{"formula": "CrMoW2C4", "sg": "Pmm2, #25", "case": "Pmm2 order with 22% unlike pairs", "xc": "LDA", "remark": "doubtful: it includes the strain energy of another functional's geometry", "energy relative to the Pmm2 ordering with 44% unlike pairs [meV atom⁻¹]": 0.521}